Calculated properties

Calculations on the edge-site Si(OH)F-Si bond of a Si10 cluster model of H-terminated Si(100), oxidized in water by a H2O2 + HF mixture (3 extra explicit H2O, preassociated etchant at 1 mol/L, multistep oxidation) with LC-ωPBE-D3(BJ)/SMD//B3LYP-D4 (remark: this method missed its lab check) yield a complexation free energy at 25 °C (reactant complex minus separated reactants) of 25.1 kJ/mol, a ΔG at 25 °C from the separated reactants to the first transition state (Si–O bond formation with hydrogen transfer) of 52.0 kJ/mol, a Gibbs free energy of the intermediate (adduct) relative to the separated reactants at 25 °C of 44.8 kJ/mol, a Gibbs free energy change from the separate reactants to transition state 2 (Si–O bond formation, Si–Si and O–O bond rupture, H transfer) at 25 °C of 75.4 kJ/mol and a product-complex free energy at 25 °C, referenced to the free reactants of -498.2 kJ/mol.
With CCSD(T)//ωB97X-D3(BJ), we obtain for the gas-phase dissociation PMe2(NEt2) → PMe(NEt2) + CH3 (remark: not checked against measurements) a bond dissociation energy (BDE) at 0 K of 2.93 eV.
Calculations on the reaction Si-Si + HBr → Si-Br + H-Si of one molecule with one Si-Si bond in hydrogenated amorphous silicon (a-Si:H) containing 10% hydrogen (H12Si108 supercell) (cleaving one typical 2.31 Å bond, attacked Si 4-fold and leaving Si 4-fold coordinated by Si, angles to the bond at the leaving atom 100°, 103° and 109°) with PBE0-D3(BJ) on r2SCAN+rVV10 geometries (remark: the same calculation in r2SCAN+rVV10 missed its lab check on reaction energies; a learned potential made the glass; other bonds change too; some cells of the glass have a lower form; the molecule splits at another bond first; the attacked bond doesn't fully break) yield an E(product) − E(empty glass) − E(free molecule) of 1.75 eV.
With harmonic transition-state theory on rev-vdW-DF2, we obtain for (CH3)2NNH2* → CH3N(CH2)NH2* + H* on Ru(0001) with 1.9 nm⁻² of preadsorbed 1,3-cyclohexadiene (1.59 nm² cell, chd: 1,3-cyclohexadiene) (remark: this method missed its lab check on clean surfaces' barriers; any barrier to entering the layer is left out; may be too fast, as any rise to the separated fragments isn't counted) a log10(s_r) at 300 °C, with s_r the reactive sticking coefficient without blocking by the layer of 0.0.
With RPBE//rev-vdW-DF2, we obtain for the decomposition of adsorbed AlH(CH3)2 to adsorbed Al(CH3)2 and adsorbed H on aluminum-terminated Al3Ti(110) with 17.1 preadsorbed aluminum atoms per square nanometer (1.4 nm² surface supercell) an E_a from the adsorbed reactant of 0.53 eV, a reverse barrier referenced to the products adsorbed separately of 0.24 eV, an E_TS relative to the gas-phase reactant of -0.11 eV and a transition-state destabilisation relative to the clean surface, both energies referenced to the gas (positive = less stable) of 0.31 eV.
With r²SCAN, we obtain for substitutional zinc on the zirconium site (Zn_Zr) in t-zirconium(IV) oxide a Zn dopant offset from the lattice site at q = 0 of 0.17 Å.
Calculations on a Cl atom (bonded to Sn, and to Hf of the surface) of intact adsorbed SnCl4 on amorphous HfO2 with 6.7 OH groups/nm² (areal coverage of 0.84 per square nanometer) with r2SCAN ΔSCF on r2SCAN+rVV10 geometries (remark: its lab check passed, but had no case like this; one small patch, and a learned potential made the glass) yield a BE(Cl 2p3/2) relative to E_vac of the surface prior to adsorption (single-line experimental calibration) of 203.21 eV.
With HSE06 on r2SCAN+rVV10 geometries, we obtain for antipolar orthorhombic Pbca HfO2 with cation fractions of 3.12% strontium and 6.25% tantalum (0 GPa, Hf29Ta2SrO64 quasirandom supercell, single configuration) (remark: not checked against measurements) an offset of the highest occupied level from that of the polar Pca2_1 phase, aligned at the anions of 0.02 eV and a conduction band minimum relative to that of the polar Pca21 phase (aligned at the anions) of -0.01 eV.
Calculations on the reaction MeOH → OMe* + H* (dissociative adsorption) on clean (110) surface of GaAs (surface cell area 1.35 nm²) with r2SCAN+rVV10 (remark: not checked against measurements) yield an adsorption energy before reaction (negative if bound) of -1.02 eV, a product energy referenced to the separated reactants of -0.07 eV and a best-site reaction energy, separated reactants to product (best of the sites found) of -0.56 eV.
With HSE06, we obtain for an added Cl atom (bonded to 1 Si at 2.04 Å; 1.3 Å into the amorphous SiO2 from the Si/SiO2 interface at the channel's lower face) at a Si dangling bond (backed by two Si and one O) with added Cl (charge 0; 0.4 Å into the amorphous SiO2 from the Si/SiO2 interface at the channel's lower face) in a stack of La-doped HfO2/SiO2 on Si(001) (remark: one small model of the interface) a chlorine partial atomic charge (IAO scheme, ground state) of -0.28 e.
With r2SCAN+rVV10, we obtain for the etch step (*N)(*O)2Si(NH2) + HCl(g) → (*N)(*O)2SiCl + NH3(g) (HCl replacing NH2) on amorphous Si2N2O surface with 1.7 NH2/nm², 3.4 OH/nm² and 3.4 NH/nm² (reacting Si: initial d(Si-O) = 1.63, 1.64 Å, d(Si-N) = 1.71, 1.72 Å, 1.71 Å bond broken, 1.18 nm² supercell) (remark: one patch of a glass that a learned potential made; one site of one small amorphous model; the surface is metastable, as it has a lower form) an E_HOMO − E_vac of the slab before reaction of -5.58 eV and a LUMO level of the slab before the etch step (E_vac = 0) of -1.14 eV.
Calculations on a Zn atom (bonded to 3 O; 3.82 Å from the defect) at an O vacancy (charge +2; the missing O was bonded to 1 In, 1 Ga and 2 Zn; nearest metals Ga at 2.2 Å, Zn at 2.2 Å, Zn at 2.3 Å, In at 2.5 Å and Zn at 2.9 Å) in amorphous In-Ga-Zn oxide (In:Ga:Zn = 1:3:6) with HSE06 on r2SCAN geometries (remark: such values missed their lab check; a learned potential made the glass) yield a C_Q(⁶⁷Zn) of 59.4 MHz.
With binary-encounter-Bethe (BEB) theory on G0W0 levels//ωB97X-D3(BJ), we obtain for gaseous AlMe(OSiMe3) (name: methyl(trimethylsiloxo)aluminium) (remark: this method missed its lab check) a peak electron-impact total ionization cross section (TICS) of 21.3 Å².
With HSE06 on r2SCAN+rVV10 geometries, we obtain for wurtzite ZnO alloyed with Be at 25% of the cation sites (ε = -3% (biaxial), (0001) film, Zn36Be12O48 SQS supercell, collective wurtzite-to-wurtzite inversion via the layered-hexagonal geometry) (remark: not checked against measurements; the band's highest image may be no saddle) a polarization reversal barrier of 271.4 meV per formula unit.
Calculations on the reaction SiH3N(CH3)2* → N(CH3)2* + SiH3* on Si-terminated tetragonal WSi2(112) precovered with 4.0 N(CH3)2 per nm² (1.24 nm² surface supercell) with RPBE//rev-vdW-DF2 (remark: only an estimate, as no saddle converged; the reactant is unbound in this method, so this means little) yield an E_a from the adsorbed reactant of 3.24 eV.
With r²SCAN, we obtain for a Zn atom (bonded to 4 O; 3.88 Å from the defect) at interstitial H (charge +1; as a hydroxyl; nearest metals Zn at 2.4 Å, Zn at 2.4 Å, Zn at 2.5 Å, Zn at 2.5 Å and In at 3.0 Å) in amorphous indium-zinc oxide (1:3 In:Zn) (remark: not checked against measurements; a learned potential made the glass; includes a lasting rearrangement of the glass; without the cell's charged background, about 0.2 eV higher per unit of positive charge; with the core hole its sign may differ) an initial-state ΔBE(Zn 1s) vs. the Zn mean in the defect-free film of 0.28 eV and an initial-state chemical shift of the Zn 1s XPS binding energy from the same atom's defect-free value of 0.07 eV.
Calculations on one Si atom on free-standing graphene with a four-atom hole (one C and its three neighbours) with HSE06-D3(BJ) on r2SCAN+rVV10 geometries (remark: barely checked against measurements) yield an E_b (most stable site, vs. free atom, positive when bound) of 4.48 eV and a deepest-site energy referenced to an adatom on the defect-free sheet of -3.95 eV.
Calculations on substitutional cobalt (Co_Ge) in alpha-germanium (at the measured lattice, charge -2, spin 3/2, about Td symmetry, nucleus: Ge with 4 Ge at 2.44 to 2.46 Å, 3.97 Å from the atom with the most spin, mean of 12 alike) with HSE06 (remark: the isotropic part lacks core polarization) yield a principal HFCC A(⁷³Ge), smallest in magnitude of -3.81 MHz, a ⁷³Ge hyperfine principal value A_2 (ordered by magnitude) of -3.88 MHz and a germanium-73 hyperfine interaction along the principal axis of strongest coupling of -4.48 MHz.
With r²SCAN, we obtain for substitutional aluminum on the gallium site adjacent to substitutional lithium on the gallium site (Al_Ga–Li_Ga) in wurtzite gallium mononitride [P63mc, no. 186] (total magnetic moment 2 μB for q = 0 and 1 μB for q = -1) (remark: such values missed their lab check) an effective vibrational energy ħΩ of the charge 0 state along the 0/-1 configuration coordinate of 25 meV, a Franck–Condon energy E_FC in final charge state -1, from the ground-state geometry of initial charge state 0 of 0.27 eV, a Huang–Rhys factor S for relaxation in charge state -1 from the geometry of charge state 0 of 4.6, an effective vibrational energy ħΩ of the charge -1 state along the 0/-1 configuration coordinate of 40 meV and an emission linewidth at 0 K for electron capture by the 0 charge state of 0.30 eV.
Calculations on interstitial Ir in α-Al2O3 [R-3c] (charge +1) with r²SCAN yield a mean QTAIM charge q(Al) of 2 atoms 2.7 Å from the centre of the defect of 2.50 e, a QTAIM charge of a single Al atom 2.8 Å away from the defect centre of 2.51 e, a QTAIM charge of a single Al atom 2.9 Å away from the defect centre of 2.51 e, a QTAIM charge of a single Al atom 3.0 Å away from the defect centre of 2.51 e, a QTAIM charge of a single O atom 3.0 Å away from the defect centre of -1.67 e and a QTAIM charge of a single Al atom 3.1 Å away from the defect centre of 2.51 e.
Calculations on wurtzite Al0.75Sc0.25N with Zr on 6.25% of the cation sites and compensating vacancies on 2.08% of the cation sites ((0001) film at +1% biaxial strain, one quasi-random Al32Sc12Zr3N48 cell, lowest unconstrained path found for polarization reversal in 48 formula units) with r2SCAN+rVV10 yield a V‡ per cation site of 22.95 Å^3, a c/a ratio at the saddle point of 1.464 and a calculated VBM–CBM gap (at the transition state) of 2.7 eV.
Calculations on substitutional yttrium on the hafnium site adjacent to substitutional yttrium on the zirconium site (Y_Hf–Y_Zr) in ordered Hf0.5Zr0.5O2 [Pc, no. 7] (polar orthorhombic phase, Hf and Zr in alternate (001) planes, charge -1, spin 1/2, about C1 symmetry, nucleus: Zr with 7 O at 1.98 to 2.26 Å, 3.09 Å from the atom with the most spin) with PBEsol on HSE06 geometries (remark: this charge is never the stable one; the isotropic part lacks core polarization) yield a ⁹¹Zr anisotropic hyperfine coupling constant b (A∥ = a + 2b) of -0.43 MHz.
Calculations on the band of the rock of CH3 bonded to N (mixed with the antisymmetric N-C stretch of CH3 bonded to N; the 3rd highest in wavenumber of 3 such; one mode per cell) at the reacting site after the step O-SiMe3* + Sn(NMe2)4 → O-Sn(NMe2)3* + SiMe3(NMe2) (earlier: SiMe3(NMe2) binds at O-H and loses NMe2 as HNMe2) on α-cristobalite SiO2(101) with a single-silanol density of 4.9 nm⁻² (1.6 nm² supercell) with r2SCAN+rVV10 (remark: such values missed their lab check in r2SCAN+rVV10; the product may have lower forms) yield a harmonic frequency of 1059 cm-1 and a vibrational wavenumber in the harmonic approximation with hydrogen exchanged for deuterium of 828 cm-1.
With HSE06 on r2SCAN geometries, we obtain for an O atom (bonded to 1 In and 2 Ga; 3.30 Å from the defect) at an O vacancy (charge +2; the missing O was bonded to 2 In and 1 Ga; nearest metals In at 2.1 Å, In at 2.7 Å, Ga at 3.0 Å, Ga at 3.0 Å and Ga at 3.2 Å) in amorphous In-Ga oxide (In:Ga = 1:1) (remark: such values missed their lab check; a learned potential made the glass; includes a lasting rearrangement of the glass) a ¹⁷O quadrupolar coupling constant C_Q of 5.77 MHz.